Calculated properties

Q: What does HSE06 give for O vacancy with added N near the amorphous Al2O3/amorphous InGaZnO4 interface (at a depth of 0.7 Å in amorphous InGaZnO4 from interface 2) (remark: one site in one model; this method missed its lab check)?
A: The isotropic part of the 14N hyperfine tensor at the atom with the largest spin, charge state +3 is 21.2 MHz.

Q: What does HSE06 give for an N(Si)2 dangling-bond defect near the Si(001)/Si4O5N2 interface (at a depth of 3.7 Å in amorphous Si4O5N2 from interface 2) (remark: one site in one model; this method missed its lab check)?
A: The isotropic part of the 14N hyperfine tensor at the atom with the largest spin, charge state 0 is 21.8 MHz.

Q: What does HSE06 give for O vacancy with added N near the amorphous Al2O3/amorphous InGaZn4O7 interface (at a depth of 0.2 Å in amorphous InGaZn4O7 from interface 2) (remark: one site in one model; this method missed its lab check)?
A: The isotropic part of the 14N hyperfine tensor at the atom with the largest spin, charge state +2 is 39.7 MHz.

Task: estimate the HSE06 result for O vacancy with added N near the amorphous HfO2/amorphous In3GaZn2O8 interface (at a depth of 0.0 Å in amorphous HfO2 from interface 2) (remark: one site in one model; this method missed its lab check).
Answer: isotropic part of the 14N hyperfine tensor at the atom with the largest spin, charge state +2 31.2 MHz

Task: estimate the HSE06 result for an N dangling bond (backed by two Si and one Ga) near the interface of Si3N4 on the polar faces of GaN (1.1 Å into the amorphous Si3N4 from interface 1, the Ga face, (0001), of GaN against Si3N4) (remark: one site in one model; this method missed its lab check).
Answer: isotropic part of the 14N hyperfine tensor at the atom with the largest spin, charge state 0 38.7 MHz

Q: What does HSE06 give for a Ga vacancy near the interface of Al2O3 on GaN(0001) (6.1 Å into the GaN from interface 1, the Ga face, (0001), of GaN against Al2O3, at a site bonded to 4 N) (remark: one site in one model; this method missed its lab check)?
A: The isotropic part of the 14N hyperfine tensor at the atom with the largest spin, charge state -1 is 19.4 MHz.

Task: estimate the HSE06 result for a (Si2Al)≡N• dangling bond near the Si3N4/polar Al0.25Ga0.75N interfaces (1.1 Å into the amorphous Si3N4 from interface 1, the metal face, (0001), of Al0.25Ga0.75N against Si3N4) (remark: one site in one model; the carrier is trapped on other atoms nearby; this method missed its lab check).
Answer: isotropic part of the 14N hyperfine tensor at the atom with the largest spin, charge state 0 23.5 MHz

Q: What does HSE06 give for an O vacancy decorated with NH near the interface of amorphous SiO2 on amorphous InGaZnO4 (at a depth of 6.4 Å in amorphous InGaZnO4 from interface 1) (remark: one site in one model; the passivant doesn't stay bonded at the defect; this method missed its lab check)?
A: The isotropic part of the 14N hyperfine tensor at the atom with the largest spin, charge state +3 is 35.9 MHz.

Q: What does HSE06 give for an O vacancy with added N near the interface of orthorhombic Hf0.5Zr0.5O2(100) on amorphous SiO2 (0.3 Å from interface 1, on the orthorhombic Hf0.5Zr0.5O2 side) (remark: one site in one model; this method missed its lab check)?
A: The isotropic part of the 14N hyperfine tensor at the atom with the largest spin, charge state 0 is 26.9 MHz.

Q: What does HSE06 give for gallium vacancy in the vicinity of the interface between a pseudomorphic Al0.5Ga0.5N layer and GaN(0001) (6.0 Å deep in Al0.5Ga0.5N, from interface 2 (N-polar (000-1) GaN against Al0.5Ga0.5N), 4-fold N coordinated) (remark: one site in one model; the defect moves or rebonds away from this site; this method missed its lab check)?
A: The isotropic part of the 14N hyperfine tensor at the atom with the largest spin, charge state +2 is 54.1 MHz.

Task: estimate the HSE06 result for a V_O complex with 2 N replacing 2 neighboring O, near the a-HfO2/a-In2O3 interface (at a depth of 2.0 Å in amorphous HfO2 from interface 1) (remark: one site in one model; this method missed its lab check).
Answer: isotropic part of the 14N hyperfine tensor at the atom with the largest spin, charge state +4 13.8 MHz

Q: What does HSE06 give for an O vacancy with added N near the interface of amorphous Al2O3 on amorphous InGa3Zn2O8 (0.8 Å into the amorphous InGa3Zn2O8 from interface 2) (remark: one site in one model; this method missed its lab check)?
A: The isotropic part of the 14N hyperfine tensor at the atom with the largest spin, charge state 0 is 28.1 MHz.